Calculated properties

am-HfO2 with a surface OH concentration of 6.7 per nm², Ti atom (bonded to 4 O, and to 2 O of the surface) of intact adsorbed Ti(OMe)4, surface concentration Γ = 0.84 nm⁻² by r²SCAN ΔSCF on r²SCAN+rVV10 geometries (remark: not checked against measurements; one small patch, and a learned potential made the glass; a bond of the surface opens; less sure for a transition metal in a compound) -> initial-state part of the Ti 2p3/2 shift (relative to Ti bonded to 4 O in gaseous Ti(OMe)4) 1.21 eV
bare rutile TiO2(110), surface Ti atom (bonded to 5 O, and to N of the adsorbate; 0.9 Å below the adsorbate-free surface's top heavy atom) beside reacted Hf(NMe2)4 (split into C6H18HfN3 (on O and Ti) and C2H6N (on Ti)), coverage 0.87 per nm² by r²SCAN ΔSCF on r²SCAN+rVV10 geometries (remark: its lab check passed, but had no case like this; other products may be lower; less sure for a transition metal in a compound) -> initial-state part of the Ti 2p3/2 shift (relative to the substrate's own line) -0.43 eV